Relaxed structures from a DFT study of Al on P's site in free-standing monolayer phosphorene

They can include metastable forms and reference structures, such as a clean host or a free molecule. Learned potentials proposed many of the starting structures, and made any amorphous part.

A slab (AlP143, charge +2), relaxed in r2SCAN+rVV10:
144
Lattice="19.7268 0 0 0 27.5215 0 0 0 18" pbc="T T F"
P 1.792 25.381 7.346
P 0.184 26.923 7.455
P 5.158 25.407 7.58
P 3.476 26.849 7.561
P 0.05 22.433 7.728
P 6.678 22.394 7.742
P 18.134 25.637 7.684
P 6.668 27.019 7.746
P 8.327 20.941 7.811
P 1.705 20.97 7.789
P 5.008 20.951 7.811
P 11.608 21.006 7.834
P 14.869 21.023 7.839
P 18.118 20.986 7.809
P 3.367 22.422 7.756
P 9.947 22.439 7.772
P 13.235 22.49 7.8
P 16.509 22.49 7.796
P 8.36 25.62 7.759
P 11.63 25.693 7.801
P 14.935 25.777 7.834
P 1.667 16.428 7.927
P 4.956 16.431 7.933
P 8.247 16.436 7.938
P 11.538 16.431 7.934
P 14.82 16.43 7.929
P 18.104 16.428 7.926
P 0.023 17.894 7.896
P 3.313 17.896 7.901
P 6.603 17.895 7.909
P 9.898 17.892 7.912
P 13.183 17.895 7.907
P 16.464 17.896 7.902
P 9.958 27.124 7.854
P 13.248 27.189 7.885
P 16.609 27.229 7.866
P 8.106 2.7 8.047
P 11.445 2.729 8.037
P 14.77 2.796 8.013
P 17.997 2.937 8.048
P 19.681 4.335 8.044
P 16.316 4.364 8.021
P 14.705 7.347 8.019
P 13.042 8.785 8.019
P 16.355 8.82 7.996
P 1.628 11.861 8.007
P 4.911 11.861 8.016
P 8.189 11.865 8.004
P 11.472 11.874 7.989
P 14.764 11.876 7.976
P 18.064 11.867 7.984
P 3.272 13.33 7.987
P 6.552 13.33 7.988
P 9.83 13.332 7.979
P 13.12 13.337 7.967
P 16.419 13.335 7.962
P 19.715 13.333 7.971
P 9.761 4.161 8.093
P 13.079 4.201 8.07
P 8.133 7.242 8.121
P 1.606 7.285 8.148
P 11.426 7.285 8.065
P 18.005 7.349 8.052
P 3.249 8.746 8.097
P 6.493 8.697 8.099
P 9.764 8.717 8.063
P 19.698 8.769 8.054
P 4.757 2.635 8.168
P 6.408 4.115 8.18
P 4.848 7.236 8.155
P 3.08 4.043 8.428
P 1.328 2.694 8.581
Al 1.066 0.16 9.491
P 1.708 24.799 9.499
P 5.061 24.737 9.717
P 3.384 27.353 9.725
P 0.081 23.348 9.775
P 3.364 23.338 9.814
P 6.681 23.257 9.813
P 9.968 23.315 9.85
P 8.305 24.742 9.835
P 18.198 24.85 9.772
P 6.573 0.178 9.903
P 1.685 20.236 9.913
P 4.981 20.226 9.934
P 8.283 20.213 9.936
P 11.57 20.226 9.946
P 14.85 20.235 9.948
P 18.13 20.234 9.927
P 13.264 23.372 9.874
P 16.545 23.379 9.873
P 11.595 24.797 9.866
P 14.904 24.844 9.887
P 9.89 0.318 9.985
P 13.222 0.39 10.006
P 16.653 0.486 10.005
P 16.441 14.172 10.048
P 8.223 15.649 10.046
P 11.513 15.64 10.041
P 14.8 15.638 10.036
P 18.084 15.643 10.033
P 1.643 15.65 10.037
P 4.933 15.652 10.044
P 0.043 18.764 9.968
P 3.326 18.765 9.973
P 6.625 18.76 9.985
P 9.929 18.758 9.988
P 13.21 18.766 9.983
P 16.487 18.765 9.978
P 4.795 1.487 10.078
P 8.161 1.7 10.061
P 11.514 1.814 10.091
P 14.881 1.853 10.067
P 16.331 5.12 10.139
P 19.583 5.15 10.137
P 14.682 6.565 10.124
P 9.812 9.607 10.134
P 13.093 9.623 10.107
P 16.382 9.628 10.092
P 19.678 9.623 10.131
P 1.602 11.089 10.118
P 4.898 11.085 10.128
P 8.172 11.067 10.11
P 11.449 11.078 10.095
P 14.738 11.091 10.081
P 18.034 11.09 10.091
P 0 14.177 10.054
P 3.287 14.184 10.066
P 6.575 14.187 10.068
P 9.861 14.184 10.061
P 13.152 14.175 10.053
P 17.983 2.302 10.182
P 9.793 4.972 10.19
P 13.091 5.041 10.16
P 8.134 6.418 10.216
P 11.418 6.462 10.162
P 17.954 6.617 10.158
P 3.248 9.623 10.166
P 6.527 9.607 10.163
P 6.476 4.959 10.266
P 1.555 6.549 10.27
P 4.862 6.466 10.275
P 3.18 5.036 10.425
P 0.441 2.043 10.654

A slab (AlP143, charge +2), relaxed in r2SCAN+rVV10:
144
Lattice="19.7268 0 0 0 27.5215 0 0 0 18" pbc="T T F"
P 19.616 26.537 7.402
P 8.205 11.896 7.649
P 11.494 11.896 7.65
P 9.832 4.157 7.746
P 16.36 4.289 7.738
P 1.625 7.274 7.712
P 4.907 7.282 7.7
P 8.191 7.3 7.684
P 11.477 7.321 7.674
P 14.76 7.32 7.689
P 18.065 7.287 7.709
P 3.264 8.746 7.682
P 6.542 8.756 7.672
P 9.826 8.776 7.663
P 13.12 8.792 7.663
P 16.425 8.765 7.675
P 19.714 8.75 7.682
P 1.635 11.886 7.654
P 4.92 11.892 7.652
P 14.788 11.889 7.651
P 18.076 11.885 7.654
P 3.277 13.357 7.658
P 6.562 13.361 7.656
P 9.851 13.362 7.654
P 13.144 13.358 7.655
P 16.434 13.356 7.658
P 19.72 13.355 7.659
P 1.651 16.503 7.727
P 4.937 16.507 7.725
P 8.224 16.509 7.726
P 11.511 16.499 7.724
P 14.802 16.497 7.729
P 18.091 16.497 7.73
P 4.906 2.655 7.812
P 8.2 2.681 7.79
P 11.485 2.703 7.804
P 17.976 2.777 7.835
P 3.248 4.114 7.806
P 6.54 4.128 7.764
P 19.72 4.138 7.836
P 13.101 4.196 7.757
P 0.006 17.968 7.791
P 3.294 17.973 7.783
P 6.581 17.973 7.788
P 9.872 17.969 7.787
P 13.158 17.964 7.786
P 16.447 17.965 7.794
P 1.613 2.635 7.936
P 14.762 2.759 7.85
P 1.658 21.105 7.942
P 8.247 21.084 7.946
P 4.983 25.543 7.947
P 3.286 26.949 7.887
P 6.625 27.019 7.884
P 4.946 21.095 7.958
P 11.539 21.091 7.954
P 14.814 21.081 7.954
P 18.1 21.073 7.976
P 6.602 22.541 8
P 9.892 22.546 8.011
P 3.308 22.56 8.012
P 1.71 25.394 7.967
P 8.29 25.572 7.972
P 9.94 27.039 7.951
P 16.466 22.546 8.081
P 13.182 22.554 8.05
P 19.723 22.563 8.068
P 11.608 25.598 8.079
P 13.268 27.052 8.096
P 14.922 25.589 8.271
P 16.5 27.129 8.388
P 18.289 26.093 9.132
Al 19.605 0.511 9.322
P 1.63 11.067 9.749
P 4.914 11.069 9.746
P 8.197 11.074 9.743
P 11.484 11.08 9.745
P 14.781 11.074 9.746
P 18.071 11.069 9.75
P 6.552 5.025 9.828
P 9.836 5.05 9.813
P 13.105 5.086 9.826
P 16.388 5.088 9.826
P 1.629 6.496 9.823
P 4.909 6.485 9.808
P 8.185 6.497 9.789
P 11.459 6.534 9.783
P 18.06 6.526 9.824
P 14.745 6.554 9.802
P 3.273 9.603 9.762
P 6.556 9.608 9.755
P 9.841 9.616 9.75
P 13.128 9.618 9.752
P 16.423 9.606 9.76
P 19.713 9.601 9.763
P 0.001 14.15 9.765
P 13.149 14.149 9.761
P 16.439 14.147 9.764
P 3.286 14.154 9.763
P 6.571 14.158 9.761
P 9.859 14.156 9.76
P 1.643 15.616 9.795
P 4.928 15.619 9.792
P 8.217 15.618 9.792
P 11.507 15.613 9.791
P 14.795 15.611 9.796
P 18.083 15.612 9.797
P 3.344 0.34 9.944
P 6.61 0.409 9.94
P 4.947 1.826 9.904
P 8.213 1.901 9.902
P 11.464 1.96 9.931
P 3.267 5.02 9.86
P 19.698 5.043 9.887
P 0.024 18.682 9.923
P 3.303 18.699 9.911
P 6.589 18.698 9.918
P 9.878 18.694 9.917
P 13.16 18.681 9.916
P 16.449 18.673 9.927
P 9.868 0.464 9.992
P 1.704 1.759 10.044
P 14.683 2.13 10.014
P 18.019 2.13 9.965
P 14.807 20.138 9.999
P 18.097 20.136 10.015
P 1.659 20.158 9.99
P 4.948 20.161 10.005
P 8.236 20.157 9.998
P 11.524 20.152 10
P 13.146 0.568 10.099
P 3.334 23.346 10.129
P 6.609 23.342 10.102
P 9.88 23.328 10.121
P 1.634 24.777 10.149
P 4.975 24.819 10.073
P 8.253 24.809 10.09
P 16.393 23.12 10.241
P 0.102 23.173 10.222
P 13.148 23.274 10.186
P 11.537 24.782 10.174
P 16.353 0.756 10.298
P 14.832 24.694 10.329
P 18.088 24.463 10.598

A slab (AlP143, charge +2), relaxed in r2SCAN+rVV10:
144
Lattice="19.7268 0 0 0 27.5215 0 0 0 18" pbc="T T F"
P 0.001 26.943 7.555
P 1.717 25.558 7.68
P 18.011 25.557 7.679
P 4.951 25.625 7.835
P 8.23 25.594 7.834
P 11.498 25.594 7.834
P 14.777 25.625 7.834
P 3.312 27.103 7.811
P 6.605 27.079 7.809
P 9.864 27.067 7.807
P 13.122 27.079 7.808
P 16.416 27.103 7.81
P 8.218 2.798 7.939
P 11.51 2.799 7.939
P 4.93 2.763 8.005
P 14.797 2.763 8.004
P 9.864 4.26 8.04
P 9.864 22.437 8.007
P 0.001 22.488 8.048
P 6.571 22.457 8.026
P 13.156 22.456 8.025
P 6.558 4.242 8.074
P 13.169 4.242 8.073
P 1.645 21.028 8.148
P 4.911 21.017 8.144
P 8.21 20.986 8.108
P 11.517 20.986 8.108
P 14.817 21.017 8.143
P 18.083 21.028 8.148
P 3.281 22.495 8.075
P 16.447 22.495 8.073
P 1.653 2.683 8.231
P 18.075 2.682 8.231
P 3.261 4.199 8.163
P 16.467 4.199 8.161
P 8.214 7.334 8.228
P 11.513 7.334 8.227
P 0.001 4.132 8.263
P 1.638 7.289 8.305
P 4.924 7.317 8.259
P 14.803 7.317 8.257
P 18.09 7.288 8.304
P 0.001 8.758 8.335
P 3.272 8.767 8.319
P 6.564 8.788 8.286
P 9.864 8.791 8.274
P 13.164 8.788 8.285
P 16.457 8.767 8.318
P 4.926 11.882 8.344
P 8.217 11.888 8.333
P 11.511 11.888 8.333
P 14.802 11.882 8.343
P 6.569 13.346 8.339
P 9.864 13.348 8.333
P 13.158 13.346 8.338
P 1.641 16.453 8.317
P 4.923 16.453 8.308
P 8.214 16.453 8.297
P 11.513 16.453 8.296
P 14.805 16.453 8.307
P 18.087 16.453 8.317
P 0.001 17.921 8.282
P 3.282 17.92 8.278
P 6.567 17.914 8.264
P 9.864 17.909 8.256
P 13.16 17.914 8.263
P 16.446 17.92 8.277
P 1.641 11.876 8.358
P 18.087 11.876 8.357
P 0.001 13.344 8.357
P 3.281 13.345 8.351
P 16.447 13.345 8.35
Al 0 0.339 9.692
P 1.628 24.982 9.833
P 18.099 24.982 9.833
P 6.637 0.349 9.91
P 13.091 0.349 9.909
P 9.864 0.373 9.904
P 3.379 0.29 9.969
P 16.348 0.291 9.968
P 4.989 1.765 10.018
P 8.24 1.828 9.972
P 11.488 1.829 9.972
P 14.739 1.765 10.017
P 9.864 23.391 10.046
P 0 23.515 10.049
P 4.958 24.901 9.969
P 8.23 24.855 9.962
P 11.498 24.855 9.962
P 14.77 24.9 9.968
P 6.575 23.413 10.06
P 13.153 23.413 10.059
P 3.272 23.494 10.103
P 16.456 23.494 10.102
P 6.584 4.943 10.214
P 9.864 4.948 10.183
P 13.144 4.943 10.212
P 8.219 20.279 10.245
P 11.509 20.279 10.244
P 1.781 1.729 10.277
P 17.947 1.73 10.277
P 3.308 4.934 10.283
P 16.42 4.934 10.282
P 4.945 6.409 10.317
P 8.223 6.409 10.278
P 11.505 6.41 10.278
P 14.783 6.409 10.316
P 0 18.824 10.342
P 3.284 18.825 10.338
P 6.572 18.819 10.324
P 9.864 18.816 10.314
P 13.156 18.819 10.324
P 16.444 18.825 10.337
P 1.64 20.297 10.276
P 4.93 20.29 10.272
P 14.797 20.29 10.271
P 18.087 20.297 10.275
P 0 4.931 10.354
P 1.655 6.398 10.372
P 18.072 6.398 10.371
P 0 9.564 10.436
P 3.289 9.565 10.424
P 6.577 9.569 10.398
P 9.864 9.569 10.387
P 13.151 9.569 10.397
P 16.439 9.566 10.423
P 1.645 11.035 10.445
P 4.932 11.035 10.429
P 8.221 11.035 10.416
P 11.507 11.035 10.415
P 14.796 11.035 10.428
P 18.083 11.035 10.444
P 0 14.189 10.443
P 3.287 14.19 10.437
P 6.575 14.192 10.425
P 9.864 14.194 10.419
P 13.153 14.192 10.424
P 16.441 14.19 10.436
P 1.644 15.66 10.423
P 4.931 15.659 10.415
P 8.219 15.659 10.403
P 11.509 15.659 10.403
P 14.797 15.659 10.414
P 18.084 15.66 10.423

A slab (AlP143, charge +1, net moment 1 μB), relaxed in r2SCAN+rVV10:
144
Lattice="19.7268 0 0 0 27.5215 0 0 0 18" pbc="T T F"
P 19.635 26.581 7.411
P 4.911 2.68 7.924
P 8.204 2.708 7.901
P 11.488 2.729 7.917
P 17.979 2.802 7.949
P 6.544 4.157 7.912
P 9.836 4.185 7.896
P 13.104 4.224 7.909
P 16.363 4.316 7.888
P 1.627 7.288 7.929
P 4.908 7.295 7.916
P 8.193 7.313 7.899
P 11.479 7.334 7.892
P 14.761 7.333 7.907
P 18.068 7.301 7.926
P 3.266 8.76 7.917
P 6.544 8.769 7.907
P 9.828 8.79 7.898
P 13.122 8.806 7.899
P 16.427 8.778 7.911
P 19.717 8.764 7.918
P 1.637 11.878 7.901
P 4.921 11.883 7.898
P 8.206 11.888 7.894
P 11.496 11.888 7.894
P 14.79 11.881 7.896
P 18.078 11.877 7.9
P 3.278 13.349 7.896
P 16.436 13.348 7.895
P 19.722 13.347 7.898
P 6.563 13.353 7.892
P 9.852 13.354 7.889
P 13.146 13.35 7.891
P 1.653 16.474 7.908
P 4.938 16.477 7.905
P 8.224 16.478 7.904
P 11.511 16.467 7.9
P 14.803 16.466 7.905
P 18.093 16.467 7.908
P 0.008 17.941 7.933
P 3.295 17.945 7.923
P 6.581 17.945 7.927
P 9.872 17.94 7.923
P 13.158 17.935 7.921
P 16.449 17.936 7.931
P 3.292 26.976 7.919
P 6.628 27.043 7.915
P 14.765 2.783 7.963
P 3.252 4.14 7.956
P 19.724 4.162 7.985
P 1.659 21.084 7.995
P 4.944 21.069 8.011
P 8.246 21.058 7.993
P 11.538 21.065 7.999
P 14.813 21.057 7.998
P 18.104 21.054 8.025
P 3.31 22.543 8.03
P 6.601 22.521 8.014
P 9.891 22.525 8.022
P 1.719 25.414 7.973
P 4.987 25.562 7.953
P 8.291 25.587 7.976
P 9.94 27.06 7.98
P 1.617 2.656 8.054
P -0.001 22.549 8.091
P 13.181 22.535 8.062
P 16.466 22.526 8.099
P 11.607 25.61 8.079
P 13.269 27.066 8.118
P 14.921 25.593 8.266
P 16.497 27.139 8.398
P 18.293 26.098 9.116
Al 19.613 0.504 9.367
P 3.35 0.316 9.993
P 6.615 0.384 9.988
P 9.871 0.434 10.039
P 4.953 1.805 9.992
P 8.218 1.876 9.99
P 11.469 1.93 10.021
P 3.27 4.996 10.029
P 6.555 5.002 9.996
P 9.838 5.028 9.983
P 13.107 5.063 9.997
P 16.39 5.066 9.993
P 1.631 6.475 10.024
P 4.912 6.466 10.007
P 8.188 6.478 9.988
P 11.461 6.516 9.984
P 14.747 6.535 10.004
P 18.063 6.504 10.025
P 3.275 9.597 10.004
P 6.559 9.602 9.996
P 9.843 9.61 9.991
P 13.129 9.612 9.993
P 16.425 9.601 10.001
P 19.715 9.596 10.006
P 1.632 11.065 9.997
P 4.916 11.067 9.993
P 8.198 11.072 9.988
P 11.485 11.079 9.99
P 14.782 11.072 9.992
P 18.073 11.067 9.996
P 0.002 14.166 9.99
P 3.288 14.17 9.988
P 6.573 14.174 9.985
P 9.86 14.171 9.983
P 13.15 14.166 9.984
P 16.44 14.164 9.989
P 1.645 15.636 9.994
P 4.93 15.638 9.991
P 8.218 15.637 9.989
P 11.507 15.633 9.987
P 14.796 15.631 9.991
P 18.084 15.632 9.994
P 0.025 18.714 10.042
P 3.303 18.728 10.03
P 6.591 18.726 10.035
P 9.878 18.723 10.031
P 13.16 18.71 10.028
P 16.449 18.704 10.041
P 13.149 0.529 10.142
P 1.708 1.728 10.137
P 14.688 2.092 10.107
P 18.021 2.096 10.06
P 19.701 5.019 10.056
P 1.661 20.191 10.064
P 4.949 20.194 10.079
P 8.237 20.19 10.067
P 11.524 20.185 10.067
P 14.806 20.17 10.065
P 18.098 20.168 10.085
P 6.61 23.345 10.104
P 9.881 23.331 10.122
P 3.334 23.357 10.135
P 4.979 24.824 10.075
P 8.254 24.811 10.087
P 16.393 23.129 10.248
P 0.103 23.188 10.236
P 13.147 23.279 10.187
P 1.636 24.792 10.155
P 11.537 24.786 10.169
P 16.358 0.706 10.341
P 14.83 24.702 10.324
P 18.085 24.475 10.589

A slab (AlP143, charge +1, net moment 1 μB), relaxed in r2SCAN+rVV10:
144
Lattice="19.7268 0 0 0 27.5215 0 0 0 18" pbc="T T F"
P 0.001 26.946 7.578
P 1.72 25.561 7.699
P 18.008 25.562 7.699
P 3.319 27.105 7.836
P 6.611 27.08 7.849
P 13.117 27.081 7.849
P 16.41 27.106 7.835
P 4.957 25.623 7.869
P 8.233 25.592 7.882
P 11.495 25.593 7.882
P 14.771 25.623 7.867
P 9.864 27.068 7.856
P 4.933 2.755 8.026
P 8.219 2.788 7.967
P 11.509 2.788 7.967
P 14.795 2.755 8.024
P 9.864 22.445 8.047
P 6.561 4.237 8.086
P 13.167 4.237 8.085
P 9.864 4.254 8.054
P 8.212 20.989 8.137
P 11.516 20.989 8.137
P 0.001 22.492 8.069
P 3.282 22.503 8.101
P 6.574 22.463 8.06
P 13.154 22.463 8.059
P 16.446 22.503 8.1
P 1.652 2.672 8.25
P 18.076 2.673 8.247
P 3.26 4.189 8.172
P 16.468 4.19 8.17
P 4.926 7.312 8.248
P 8.215 7.33 8.222
P 11.512 7.33 8.221
P 14.802 7.312 8.247
P 1.647 21.035 8.164
P 4.912 21.022 8.169
P 14.816 21.022 8.168
P 18.081 21.034 8.164
P 0.001 4.123 8.265
P 1.639 7.283 8.289
P 18.089 7.283 8.289
P 0.001 8.754 8.31
P 3.272 8.763 8.299
P 6.565 8.786 8.272
P 9.864 8.79 8.264
P 13.163 8.786 8.271
P 16.455 8.764 8.298
P 1.642 11.879 8.332
P 4.927 11.883 8.325
P 8.218 11.89 8.319
P 11.51 11.89 8.319
P 14.8 11.884 8.324
P 18.086 11.879 8.332
P 0.001 13.348 8.336
P 3.283 13.349 8.332
P 16.445 13.349 8.332
P 6.571 13.351 8.326
P 9.864 13.353 8.324
P 13.157 13.351 8.326
P 1.642 16.46 8.309
P 4.924 16.458 8.307
P 8.215 16.458 8.3
P 11.513 16.458 8.3
P 14.803 16.458 8.306
P 18.086 16.46 8.309
P 0.001 17.928 8.284
P 3.284 17.928 8.282
P 6.569 17.922 8.273
P 9.864 17.917 8.269
P 13.159 17.922 8.273
P 16.444 17.928 8.281
Al 0.001 0.331 9.718
P 1.627 24.986 9.85
P 18.101 24.986 9.849
P 6.636 0.353 9.948
P 9.864 0.378 9.949
P 13.092 0.354 9.948
P 3.38 0.292 9.99
P 16.348 0.292 9.989
P 4.987 1.771 10.043
P 8.239 1.836 10.005
P 11.489 1.837 10.004
P 14.742 1.772 10.041
P 4.96 24.903 10.002
P 8.229 24.853 10.009
P 11.499 24.853 10.008
P 14.768 24.903 10.001
P 6.573 23.409 10.095
P 9.864 23.386 10.087
P 13.155 23.409 10.093
P 0 23.519 10.07
P 3.27 23.499 10.131
P 16.458 23.498 10.129
P 6.584 4.948 10.219
P 13.144 4.949 10.218
P 9.864 4.954 10.191
P 1.778 1.726 10.3
P 17.95 1.727 10.297
P 0 4.936 10.349
P 3.307 4.941 10.284
P 16.42 4.941 10.282
P 4.944 6.418 10.31
P 8.223 6.418 10.276
P 11.505 6.418 10.276
P 14.784 6.418 10.308
P 0 18.82 10.347
P 3.282 18.821 10.346
P 6.572 18.812 10.338
P 9.864 18.81 10.332
P 13.156 18.813 10.338
P 16.445 18.821 10.346
P 1.64 20.295 10.286
P 4.93 20.287 10.292
P 8.218 20.276 10.269
P 11.509 20.276 10.269
P 14.798 20.287 10.291
P 18.088 20.295 10.286
P 1.654 6.405 10.36
P 18.073 6.405 10.359
P 0 9.564 10.406
P 3.288 9.566 10.399
P 6.575 9.57 10.38
P 9.864 9.57 10.373
P 13.152 9.569 10.379
P 16.44 9.566 10.398
P 1.644 11.036 10.416
P 4.931 11.037 10.407
P 8.22 11.038 10.399
P 11.508 11.037 10.399
P 14.797 11.037 10.407
P 18.084 11.037 10.416
P 0 14.185 10.422
P 3.286 14.185 10.42
P 6.574 14.187 10.414
P 9.864 14.19 10.411
P 13.154 14.187 10.414
P 16.442 14.185 10.419
P 1.643 15.657 10.409
P 4.929 15.656 10.406
P 8.218 15.656 10.401
P 11.51 15.656 10.401
P 14.799 15.656 10.406
P 18.085 15.657 10.409

A slab (AlP143), relaxed in r2SCAN+rVV10:
144
Lattice="19.7268 0 0 0 27.5215 0 0 0 18" pbc="T T F"
P 0 26.956 7.595
P 1.722 25.572 7.71
P 18.006 25.572 7.71
P 4.959 25.631 7.879
P 8.234 25.599 7.894
P 11.494 25.599 7.894
P 14.768 25.631 7.879
P 3.32 27.115 7.858
P 6.612 27.092 7.871
P 9.864 27.08 7.88
P 13.115 27.092 7.871
P 16.407 27.114 7.858
P 8.219 2.781 7.993
P 11.508 2.781 7.993
P 6.574 22.472 8.038
P 9.864 22.456 8.023
P 13.153 22.473 8.039
P 4.934 2.75 8.056
P 14.794 2.75 8.056
P 6.562 4.235 8.107
P 13.166 4.236 8.107
P 9.864 4.252 8.071
P 1.647 21.044 8.139
P 4.91 21.03 8.14
P 8.213 20.993 8.102
P 11.515 20.993 8.102
P 14.817 21.03 8.14
P 18.081 21.044 8.139
P 0 22.502 8.058
P 3.282 22.513 8.087
P 16.445 22.513 8.087
P 3.258 4.183 8.202
P 16.469 4.184 8.201
P 8.216 7.323 8.226
P 11.511 7.323 8.226
P 0 17.929 8.249
P 3.284 17.928 8.245
P 6.569 17.923 8.232
P 9.864 17.919 8.225
P 13.158 17.923 8.233
P 16.443 17.928 8.245
P 1.652 2.666 8.289
P 18.075 2.667 8.288
P 0.001 4.116 8.298
P 1.64 7.276 8.305
P 4.926 7.305 8.258
P 14.801 7.305 8.258
P 18.088 7.276 8.305
P 0 8.746 8.317
P 3.272 8.757 8.302
P 6.565 8.782 8.271
P 9.864 8.789 8.262
P 13.163 8.783 8.272
P 16.455 8.757 8.303
P 1.642 11.874 8.318
P 4.928 11.878 8.308
P 8.218 11.883 8.299
P 11.509 11.883 8.299
P 14.8 11.878 8.308
P 18.085 11.874 8.318
P 0 13.343 8.313
P 3.283 13.345 8.309
P 6.571 13.349 8.301
P 13.156 13.349 8.301
P 16.444 13.345 8.31
P 9.864 13.351 8.296
P 1.642 16.46 8.274
P 4.925 16.457 8.269
P 8.215 16.455 8.26
P 11.512 16.455 8.26
P 14.803 16.457 8.269
P 18.085 16.46 8.274
Al 0.001 0.327 9.741
P 1.627 24.982 9.855
P 18.101 24.982 9.855
P 3.384 0.287 10.016
P 16.344 0.288 10.016
P 6.639 0.35 9.974
P 9.864 0.376 9.976
P 13.089 0.35 9.974
P 8.24 1.84 10.03
P 11.488 1.84 10.03
P 8.23 24.844 10.013
P 11.497 24.844 10.013
P 4.965 24.895 10.005
P 14.763 24.895 10.005
P 4.989 1.771 10.072
P 14.739 1.771 10.071
P 6.575 23.394 10.08
P 9.864 23.37 10.071
P 13.153 23.395 10.08
P 0.001 23.514 10.066
P 3.271 23.493 10.122
P 16.457 23.493 10.123
P 6.587 4.951 10.237
P 9.864 4.955 10.206
P 13.141 4.951 10.237
P 8.22 20.276 10.23
P 11.508 20.276 10.23
P 1.778 1.716 10.336
P 17.95 1.717 10.335
P 3.31 4.946 10.309
P 16.417 4.946 10.308
P 4.948 6.424 10.323
P 8.225 6.426 10.284
P 11.502 6.426 10.284
P 14.78 6.424 10.323
P 0.001 18.818 10.312
P 3.284 18.818 10.309
P 6.574 18.808 10.297
P 9.864 18.805 10.288
P 13.154 18.808 10.297
P 16.444 18.818 10.309
P 1.641 20.291 10.255
P 4.932 20.284 10.257
P 14.795 20.284 10.257
P 18.087 20.291 10.255
P 0 4.941 10.376
P 1.655 6.409 10.378
P 18.072 6.409 10.378
P 0 9.572 10.405
P 3.289 9.572 10.395
P 6.577 9.574 10.373
P 9.864 9.574 10.365
P 13.151 9.574 10.373
P 16.438 9.572 10.395
P 1.645 11.043 10.405
P 4.933 11.045 10.393
P 8.22 11.047 10.383
P 11.507 11.047 10.383
P 14.795 11.045 10.394
P 18.083 11.043 10.405
P 0 14.191 10.394
P 3.287 14.191 10.391
P 6.576 14.191 10.383
P 9.864 14.193 10.379
P 13.152 14.191 10.383
P 16.44 14.191 10.391
P 1.644 15.662 10.374
P 4.931 15.662 10.369
P 8.219 15.664 10.362
P 11.509 15.664 10.362
P 14.797 15.662 10.37
P 18.084 15.662 10.374

A slab (AlP143), relaxed in r2SCAN+rVV10:
144
Lattice="19.7268 0 0 0 27.5215 0 0 0 18" pbc="T T F"
P 19.639 26.547 7.393
P 8.205 2.694 7.848
P 6.546 4.15 7.843
P 9.836 4.177 7.829
P 13.102 4.216 7.839
P 16.361 4.309 7.814
P 4.91 7.303 7.85
P 8.193 7.321 7.833
P 11.478 7.344 7.825
P 14.761 7.344 7.84
P 9.828 8.804 7.847
P 13.121 8.82 7.849
P 4.915 2.666 7.87
P 11.488 2.716 7.861
P 14.763 2.774 7.903
P 17.978 2.794 7.882
P 3.253 4.128 7.886
P -0.002 4.152 7.912
P 1.629 7.298 7.862
P 18.069 7.312 7.859
P 3.268 8.773 7.867
P 6.545 8.783 7.857
P 16.428 8.791 7.861
P 19.718 8.777 7.867
P 1.638 11.903 7.912
P 4.923 11.907 7.909
P 8.206 11.911 7.905
P 11.495 11.912 7.905
P 14.789 11.906 7.907
P 18.078 11.902 7.911
P 3.28 13.375 7.942
P 6.564 13.38 7.939
P 9.851 13.381 7.937
P 13.145 13.376 7.938
P 16.436 13.373 7.942
P 19.722 13.372 7.943
P 3.294 26.965 7.905
P 6.629 27.031 7.903
P 1.617 2.644 7.999
P 1.654 16.48 8.006
P 4.939 16.483 8.005
P 8.223 16.483 8.006
P 11.51 16.473 8.002
P 14.802 16.474 8.004
P 18.093 16.474 8.006
P 0.008 17.945 8.039
P 9.871 17.948 8.034
P 13.156 17.94 8.031
P 16.448 17.941 8.039
P 3.297 17.951 8.031
P 6.582 17.954 8.038
P 1.727 25.397 7.983
P 4.988 25.546 7.961
P 8.289 25.57 7.983
P 9.937 27.047 7.963
P 4.945 21.049 8.099
P 8.246 21.039 8.081
P 11.536 21.047 8.088
P 14.811 21.042 8.083
P 18.103 21.04 8.107
P 1.66 21.069 8.076
P -0.001 22.534 8.15
P 3.313 22.527 8.089
P 6.601 22.504 8.074
P 9.89 22.51 8.085
P 13.177 22.519 8.123
P 11.603 25.594 8.082
P 13.267 27.05 8.096
P 16.464 22.511 8.16
P 14.916 25.574 8.265
P 16.495 27.122 8.364
P 18.293 26.101 9.104
Al 19.615 0.507 9.32
P 4.955 1.823 9.948
P 8.22 1.891 9.945
P 6.557 4.998 9.924
P 9.839 5.025 9.911
P 13.106 5.061 9.923
P 16.39 5.064 9.916
P 1.632 6.471 9.949
P 4.913 6.463 9.934
P 8.188 6.478 9.915
P 11.461 6.516 9.91
P 14.747 6.533 9.929
P 18.063 6.501 9.95
P 3.354 0.329 9.964
P 6.616 0.396 9.962
P 9.872 0.443 10.008
P 11.471 1.94 9.972
P 18.021 2.102 9.996
P 3.271 4.993 9.954
P 19.701 5.016 9.979
P 3.276 9.576 9.965
P 6.559 9.579 9.958
P 9.842 9.587 9.952
P 13.128 9.591 9.955
P 16.425 9.581 9.963
P 19.716 9.576 9.966
P 1.634 11.044 9.987
P 4.917 11.047 9.983
P 18.073 11.045 9.986
P 8.199 11.053 9.979
P 11.485 11.059 9.981
P 14.781 11.051 9.982
P 3.288 14.15 10.05
P 9.859 14.15 10.046
P 13.149 14.146 10.047
P 6.573 14.152 10.048
P 13.15 0.537 10.105
P 1.704 1.737 10.09
P 14.689 2.099 10.05
P 0.003 14.147 10.051
P 16.439 14.145 10.05
P 1.646 15.618 10.08
P 4.93 15.622 10.08
P 8.218 15.621 10.079
P 11.506 15.616 10.076
P 14.795 15.614 10.078
P 18.085 15.614 10.079
P 0.025 18.722 10.146
P 3.302 18.735 10.135
P 6.592 18.731 10.145
P 9.877 18.727 10.14
P 13.159 18.717 10.136
P 16.449 18.713 10.146
P 6.609 23.361 10.148
P 4.979 24.844 10.094
P 8.252 24.832 10.107
P 1.661 20.202 10.155
P 4.949 20.205 10.176
P 8.237 20.202 10.165
P 11.522 20.195 10.165
P 14.805 20.18 10.158
P 18.098 20.178 10.176
P 13.144 23.301 10.234
P 3.334 23.376 10.178
P 9.881 23.351 10.168
P 1.637 24.815 10.174
P 11.535 24.811 10.186
P 16.359 0.715 10.291
P 0.103 23.213 10.28
P 16.392 23.153 10.297
P 14.828 24.727 10.34
P 18.084 24.505 10.607
